Simulation summary

Within r2SCAN molecular dynamics, one impact of a neutral 50 eV Ar atom on pristine Cu(111) (incident along the normal, aimed at a point 0.1 Å from the highest Cu atom, on a line that passes 0.10 Å from Cu at the top and 1.36 Å from Cu 2.1 Å below the top, slab at 0 K, depths below the host's highest atom, negative above it) (remark: one trajectory, not a mean) is found to have a kinetic energy of the projectile at t = 0.8 fs of 50.02 eV, a kinetic energy of the projectile at t = 5 fs of 49.96 eV, a kinetic energy of the projectile at t = 9.2 fs of 49.77 eV, a kinetic energy of the projectile at t = 13.4 fs of 48.53 eV, a kinetic energy of the projectile at t = 17.8 fs of 34.25 eV and a kinetic energy of the projectile at t = 20.9 fs of 4.74 eV.
An O atom (bonded to 3 Zr at 2.06 to 2.12 Å; 4.9 Å from the defect's centre; 4.0 Å into the amorphous ZrO2 from the interface) at an O vacancy (charge 0; 0.3 Å into the amorphous Al2O3 from the interface) in a stack of a-ZrO2/a-Al2O3 stack was studied in PBEsol ΔSCF on HSE06 geometries (remark: atoms' shifts narrowly missed their lab check; one small model of the interface), where its O 1s core-level shift with respect to the mean binding energy in the interior of a-ZrO2 without the defect equals -0.19 eV, its O 1s ΔBE (initial-state part, ref. mean BE inside a-ZrO2 without the defect) equals -0.20 eV and its O 1s CLS, screening part (ref. mean line inside defect-free a-ZrO2) equals 0.01 eV.
The band of the Mo-O stretch of O bonded to three Mg and Mo (mixed with the skeletal bend at Mg bonded to six O; one mode per cell) at the reacting site after the step O-H* + MoO2Cl2 → O-MoO2Cl* + HCl on hydroxylated MgO(111), with 13.1 bridging OH per nm² (0.9 nm² cell) was studied in GGA-PBEsol (remark: not checked against measurements; the product may have lower forms), where its integrated IR absorption intensity per cell, polarised along the surface normal equals 57 km/mol.
the reaction Mo(PhEt)2(g) + 8 HCHO(g) → Mo(s) + 8 C2H2(g) + 8 CO(g) + 10 H2(g) (PhEt: ethylbenzene) was studied in ωB97M(2) with measured sublimation enthalpies (remark: the same calculation in ωB97M-V missed its lab check), where its ΔH(298 K) of reaction equals 17.84 eV.
conversion of the ring species cyclo[C(CH3)CH2CH2CH2CH2]* to cyclo[C(CH3)CH2CH2CH2CH]* with release of H* onto Ir(211) was studied in rev-vdW-DF2, where its C-H bond length in the transition state (breaking bond) equals 1.36 Å, its absolute value of the transition-state imaginary frequency, frozen slab equals 351 1/cm, its net atomic Bader charges summed over the adsorbate in the transition state equals 0.11 e and its zero-point energy contribution to the forward activation barrier equals -0.10 eV.
Al(CH3CH(CH2)CH3)2Cl adsorbed on Al-terminated RuAl(100) was studied in detailed balance with unit sticking on optB88-vdW//rev-vdW-DF2 (remark: the same calculation in rev-vdW-DF2 missed its lab check on binding energies), where its log10 of the desorption rate constant in s⁻¹ at 200 °C equals -3.1, its log10 of the desorption rate constant in s⁻¹ at 300 °C equals 0.7 and its log10 of the desorption rate constant in s⁻¹ at 400 °C equals 3.4.
Within ωB97X-D3(BJ), the pre-abstraction complex for AlCl3 + CH3 → AlCl2 + CH3Cl (gas phase) (doublet) is found to have a ΔS(298 K, 1 bar) relative to separated reactants of -124.7 J/(mol K), a bond length d_Al–C of the additional bond between the two reacting species of 2.35 Å, a Mayer bond order (MBO) of the additional Al–C bond linking the reactants of 0.47, a Hirshfeld charge of the first reactant fragment of -0.20 e and an integrated spin density on the atoms of reactant 1 of 0.23.
Within RPBE, TaAl3 (tantalum trialuminide) (space group I4/mmm, no. 139) (D022 structure, in shear on (010) along [100], other stresses relaxed) (remark: not checked against measurements) is found to have an engineering shear strain γ at the ideal shear strength of 24.5 %.
tungsten atom replacing molybdenum next to a missing selenium atom in a free-standing 2H-MoSe2 monolayer was studied in r2SCAN+rVV10 (remark: not checked against measurements), where its binding energy Eb (positive if bound) for neutral defects equals 0.01 eV.
Within r²SCAN, an O atom (bonded to 1 In, 1 Ga and 1 Zn; 3.31 Å from the defect) at an O vacancy holding one H (charge -1; as H on metal; the missing O was bonded to 2 In, 1 Ga and 1 Zn; nearest metals Zn at 1.8 Å, In at 1.8 Å, Ga at 1.9 Å, In at 2.7 Å and Ga at 3.3 Å) in amorphous InGaZnO4 (cooled at 270 K/ps) (remark: not checked against measurements; a learned potential made the glass; it may ionize in a larger cell; metals trap two of the electrons, and in HSE06 such forms are almost never as stable as charge +1; includes a lasting rearrangement of the glass; without the cell's charged background, about 0.2 eV higher per unit of positive charge; with the core hole its sign may differ) is found to have an O 1s BE shift (initial state only) vs. mean O BE of the defect-free film of -0.25 eV and an O 1s binding energy shift in the initial-state approximation, relative to the same atom without the defect of -0.26 eV.
Within ωB97M-V/C-PCM//B3LYP-D4, the aqueous cleavage of the Si-Si bond of SiH(OH)-SiH2 in the ring SiH(OH)(SiH2)4 (a cluster model of amorphous silicon) by HF (3 further explicit waters, etchant at 1 mol/L, associative path) (remark: this method missed its lab check; in ωB97M-V/SMD it lies below a neighboring minimum, so is no barrier from that side) is found to have a Gibbs free energy of TS3 (H transfer) relative to the separated reactants at 25 °C of 58.0 kJ mol⁻¹.
Within r2SCAN-D4//ωB97X-D3(BJ), ion-pair production in the gas phase (e + RuH2 → RuH⁺ + H⁻ + e) (remark: not checked against measurements; a ground state's spin is unsure) is found to have a 0 K thermochemical threshold energy of 10.30 eV.
Dissolved Cu in Mo2C (space group Pbcn) (rich limits set by the pure elements or spontaneous vacancies, ignoring other compounds) was studied in r²SCAN (remark: not checked against measurements), where its equilibrium interstitial diffusion activation energy Q in the Mo-rich limit, measured from its lowest-energy site equals 3.80 eV and its equilibrium interstitial diffusion activation energy Q in the C-rich limit, measured from its lowest-energy site equals 4.05 eV.
Within PBE0-D3(BJ)/SMD//B3LYP-D4 with no outer waters, the aqueous conversion of [Co(NO3)(OH)(H2O)4] (octahedral, quartet, ligand bound by 1 O) to [Co(NO3)(OH)(H2O)2] (trigonal bipyramidal, quartet, ligand bound by 2 O) (balanced by liquid water; ligand, in any protonation state: nitrate) (remark: not checked against measurements) is found to have a standard Gibbs energy change at 25 °C of -9.5 kJ mol⁻¹.
Within r2SCAN-D4//ωB97X-D3(BJ), the gas-phase dissociative electron attachment e⁻ + NbO(OMe)2 → Nb(OMe)2 + O⁻ (remark: not checked against measurements) is found to have a 0 K thermochemical threshold energy of 5.81 eV.
gaseous NiCl2(SMe2) (name: dichloro(dimethyl sulfide)nickel) was studied in ωB97M-V//ωB97X-D3(BJ), where its contribution of nickel 3d atomic orbitals to the molecular orbital holding the excess electron in the relaxed anion equals 91 %, its contribution of chlorine 3p atomic orbitals to the molecular orbital holding the excess electron in the relaxed anion equals 8 % and its r_rms (added-electron orbital, anion at its optimized geometry) equals 1.1 Å.
Hf–O bond cleavage in Hf(OH)3-OHf(OH)3 (HfO2 cluster model) by HF2⁻ and NH4⁺ in aqueous solution (3 further explicit waters, etchant at 1 mol/L, its parts already together, a path on which the metal first binds the new group) was studied in ωB97M-V/C-PCM//B3LYP-D4 (remark: this method missed its lab check; the metal has fewer neighbors than in many solids, so may react far more easily than its film; the metal may hold too few waters; ωB97M-V's barriers on metals are below measured ones; forms with a further bridge, which can be much lower, were left out), where its Gibbs energy of activation at 25 °C taken as the largest increase from the reactants or any preceding minimum on or off the reaction path equals 99.0 kJ mol⁻¹ and its log10 of the pseudo-first-order Eyring rate constant per bond in s⁻¹ at 25 °C and 1 mol/L preassociated etchant equals -4.6.
Within r2SCAN with HSE06 band edges, Sb on Zr's site in monoclinic ZrO2 (space group P21/c) (in the growth that favours it most, with chemical potentials relative to the elements of -0.57 eV for Sb and -7.32 eV for Zr) (remark: not checked against measurements) is found to have a formation energy at the VBM for charge state +1 of -2.08 eV, a formation energy at the VBM for charge state 0 of 1.33 eV, a formation energy at the VBM for charge state -1 of 4.26 eV and a defect formation energy at mid-gap of 0.52 eV.
Within DFT-LDA, 5L WSe2 (AbA BaB AcA BaB AbA) (sites lettered from the bottom, anions in capitals) (remark: not checked against measurements) is found to have a VBM energy with the top-side vacuum level set to zero of -5.040 eV and a CBM energy referenced to the top-surface vacuum level of -4.082 eV.
The recoil ejection of Si(NH2) from the surface of rearranged form of amorphous Si3N4 with NH2 and NH (kick along the outward normal to the group Si(NH2) as a whole, which has 3 Si-N bonds to the surface and whose Si lies 2.25 Å below the highest atom, 1.16 nm² cell at 0 K, one trajectory after a recoil of 15.18 eV) was studied in r2SCAN molecular dynamics (remark: a learned potential made the glass), where its normal kinetic energy of Si(NH2) at 6.63 fs equals 12.45 eV, its normal kinetic energy of Si(NH2) at 14.79 fs equals 7.36 eV, its normal kinetic energy of Si(NH2) at 24.56 fs equals 3.28 eV, its normal kinetic energy of Si(NH2) at 43.01 fs equals 1.05 eV, its normal kinetic energy of Si(NH2) at 70.24 fs equals 0.59 eV and its normal kinetic energy of Si(NH2) at 97.23 fs equals 0.58 eV.
An In atom (bonded to 5 O; to 6 O without the defect; 2.47 Å from the defect) at an O vacancy holding one H (charge +1; as H on metal; the missing O was bonded to 2 In, 1 Ga and 1 Zn; nearest metals Ga at 1.9 Å, In at 2.4 Å, In at 2.5 Å, Zn at 2.6 Å and In at 3.4 Å) in amorphous In-Ga-Zn oxide (In:Ga:Zn = 3:1:1) was studied in r²SCAN (remark: such values missed their lab check, which had only other elements; a learned potential made the glass), where its ¹¹⁵In nuclear quadrupole coupling constant (C_Q) equals 138 MHz and its EFG tensor asymmetry equals 0.57.
Within r2SCAN on r2SCAN+rVV10 geometries, an F atom (bonded to Ta; F-Ta 1.87 Å; one of 4 alike) of intact adsorbed TaF5 on α-cristobalite SiO2(101) surface with 4.9 single silanol groups per nm² (coverage 0.61 per nm²) is found to have a F Bader charge (ground state) of -0.63 e, a final-state partial charge on F from Bader analysis, including the charge of the core hole of 0.07 e and an adsorbate Bader electron gain in the core-hole state (overstates charge transfer) of 0.07.
Within scalar-relativistic r2SCAN, the Cs–La pair (neutral atoms, isolated) (lowest electronic state found, positive if the La end is positive) is found to have an electric dipole moment at an internuclear distance of 1.4 Å of 0.63 D, an electric dipole moment at an internuclear distance of 1.5 Å of 0.36 D, an electric dipole moment at an internuclear distance of 1.6 Å of 0.18 D, an electric dipole moment at an internuclear distance of 1.8 Å of 0.58 D, an electric dipole moment at an internuclear distance of 2 Å of 0.01 D and an electric dipole moment at an internuclear distance of 2.2 Å of -0.94 D.
One H2 molecule in a-Si4O5N2 (at one cell's bottleneck, in a ring of 6 Si, 1 N and 5 O atoms, centred 2.11 Å from the nearest atom of the undisturbed glass, closest contact H to O 2.17 Å) was studied in PBE0-D3(BJ) on r2SCAN+rVV10 geometries (remark: not checked against measurements; a learned potential made the glass), where its bottleneck energy of the easiest permeation path through the glass, relative to the permeant in vacuum equals 0.55 eV and its diffusion activation energy ED (maximum along the most favourable pathway through the glass, measured from the most stable site) equals 0.71 eV.